First-principles data

With HSE06, we obtain for a (100) slab of TaSiP (~8 Å thick, indexed on the ordered crystal's axes, outermost Ta replaced by Nb) an electronic DOS in a window of about ±0.2 eV centered on the Fermi energy of 0.281 states/eV per atom. Calculations on a (100) slab of AlZn4Cu4 (I4/mmm, No. 139) (thickness t = 7.8 Å) with LDA (remark: doubtful) yield an electronic DOS in a window of about ±0.2 eV centered on the Fermi energy of 0.431 states/eV per atom. With r2SCAN, we obtain for the Sn_Ga defect in GaPd2Mg (P63/mmc, No. 194) (substitution level 1/8) a substitution energy of 0.4 eV. Calculations on the Si_P defect (site 1 of 2) in Al5P2As2Sb (R3m, No. 160) (substitution level 1/8) with r2SCAN yield an a-axis lattice constant of 4.015 angstrom, a lattice constant c of 49.87 angstrom, a mean dopant–neighbour distance over the 4 closest atoms of 2.408 angstrom and a volumetric strain based on volume per atom of 0.404 %. Calculations on a (010) slab of Nb6Ti2Zr (C2/m, No. 12) (thickness t = 9.2 Å) with r2SCAN+SOC yield a WF of 4.4 eV. Calculations on the Cd_Hf defect in CoHfSi (Pnma, No. 62) (substitution level 1/8) with r2SCAN-L (remark: doubtful: it includes the strain energy of another functional's geometry) yield a substitution energy of 2.8 eV. With LDA, we obtain for the O_i⁰ defect in CuRhTi (I4mm, No. 107) (vs. pure elements, 27 atoms/cell) (remark: doubtful: it includes the strain energy of another functional's geometry) an E_f of -2.5 eV. Calculations on a (100) slab of WHfO4 (P4/nmm, No. 129) (thickness t = 7.1 Å) with PET-OMat-S (machine-learned potential) (remark: doubtful: the cells may differ in a second way, such as a distortion that only some of them made, so their differences needn't come from the stated change) yield an E_surf of 1.4 J m⁻². Calculations on CaPdP (Pmc21) with MACE-MPA-0 (machine-learned potential) yield a formation energy of -1.0 eV atom⁻¹. Calculations on the Ar_i⁰ defect in Mn3Nb6O11 (P-3m1, No. 164) (supercell of 40 atoms) with GW (G₀W₀@r2SCAN) (remark: not the ground state) yield a calculated largest spacing between adjacent energy levels near the Fermi level of 0.940 eV and a calculated E_gap (HOMO-LUMO) of 0.940 eV. Calculations on the V_Pt⁰ defect in PtK2Te2 (C2/m, No. 12) (vs. pure elements, 35 atoms/cell) with SevenNet-0 (machine-learned potential) yield an E_f of 0.9 eV. Calculations on the Pb_Nb defect in NbO (Pm-3m, No. 221) (substitution level 1/12) with HSE06 yield a substitution energy of 4.5 eV. With PBEsol, we obtain for Ni6GeTe2 (I4mm, No. 107) (remark: without LO-TO splitting) a highest phonon wavenumber at q = 0 (without LO–TO splitting) of 281 cm-1. With r2SCAN, we obtain for Zn6HfSc2 (P6/mmm, No. 191) a formation energy of -0.4 eV atom⁻¹. With optPBE-vdW, we obtain for the La_Ba defect in Au2SrBa4O8 (I4/mmm, No. 139) (substitution level 1/12) (remark: doubtful) a total spin magnetic moment of the cell of 0.487 Bohr magnetons and a highest spin moment of any atom of 0.089 Bohr magnetons. Calculations on the v_O⁰ defect (next to 2 Sb and 1 V) in SbVO4 (I41md, No. 109) (supercell of 24 atoms) with HSE06 yield a calculated largest spacing between adjacent energy levels near the Fermi level of 0.284 eV, a calculated E_gap (HOMO-LUMO) of 0.260 eV, a total spin magnetic moment of the cell of 6 Bohr magnetons and a highest spin moment of any atom of 1.627 Bohr magnetons. Calculations on SiGe3C4 (Amm2) with RPA@r2SCAN yield a mixing energy relative to SiC and GeC in the P42/mnm structure of 7.745 meV/atom. Calculations on a (001) slab of NiTaB (Cmcm, No. 63) (thickness t = 7.6 Å) with r2SCAN yield an average nearest-neighbor distance of 2.109 angstrom, a film thickness t from the outermost nuclear positions of 6.051 angstrom and a smallest interatomic separation of 1.766 angstrom. With vdW-DF3-opt2, we obtain for Pd substituting for Ag in SrAgZn2In (C2) (1 in 5) a substitution energy of -0.7 eV. Calculations on the Sc_La⁰ defect in Zn4ScLa (F-43m, No. 216) (supercell of 24 atoms) with PBEsol yield an electronic DOS in a window of about ±0.4 eV centered on the Fermi energy of 0.770 states/eV per atom. Calculations on Sc2Co7NiAl2 (P21) (middle pair) with optPBE-vdW yield an electronic DOS in a window of about ±0.4 eV centered on the Fermi energy of 1.194 states/eV per atom, an electron spin polarization in an energy window around EF of -41.20 %, a total spin magnetic moment of the cell of 12.12 Bohr magnetons and a highest spin moment of any atom of 1.046 Bohr magnetons. Calculations on a (11-20) slab of Zn2AgAu2Sr (P-3m1, No. 164) (thickness t = 6.7 Å) with LDA yield a WF of 3.5 eV. With PBEsol, we obtain for the Ir_Pt defect in Al2CuPt2 (P4/mbm, No. 127) (substitution level 1/12) a substitution energy of 0.4 eV. With PET-OMAD-S (machine-learned potential), we obtain for stannite Ag2CdGeSe4 (I-42m) a frequency of the lowest Γ-point optical mode (negative values denote imaginary frequencies) of 27.83 cm-1. Calculations on the (10-10) surface of Mg6La2Ge3 (P-62m) (14.2 Å film) with r2SCAN yield an average nearest-neighbor distance of 2.780 angstrom, a film thickness t from the outermost nuclear positions of 12.45 angstrom and a smallest interatomic separation of 2.614 angstrom. With r2SCAN+D3(BJ)-ATM, we obtain for a (010) slab of CuAuBa2 (Amm2, No. 38) (thickness t = 9.1 Å) a calculated E_gap of 0.0 eV. With PBEsol, we obtain for a (110) slab of AgLaCaTe3 (P21/m, No. 11) (thickness t = 7.7 Å) a valence band maximum below the vacuum level of 4.5 eV. Calculations on a (110) slab of AlCo2W (P4/mmm, No. 123) (thickness t = 7.6 Å) with r2SCAN+rVV10 yield an electronic DOS in a window of about ±0.2 eV centered on the Fermi energy of 0.846 states/eV per atom. With optB88-vdW, we obtain for a two-dimensional structure of Mo2W3S5Se5 (Cm, No. 8) (N = 2 layers) (remark: doubtful) a valence band maximum below the vacuum level of 5.4 eV. Calculations on the Al_Cu⁰ defect (site 1 of 5) in Al3Cu7Ca2 (P2/m, No. 10) (supercell of 24 atoms) with LDA yield an electronic DOS in a window of about ±0.4 eV centered on the Fermi energy of 0.429 states/eV per atom. Calculations on Ni4GeSi (P4mm, No. 99) with optB88-vdW yield an electronic DOS in a window of about ±0.4 eV centered on the Fermi energy of 0.305 states/eV per atom. With HSE06+D3, we obtain for Sb2S2Te (R-3m) a calculated Eg (direct) of 1.363 eV.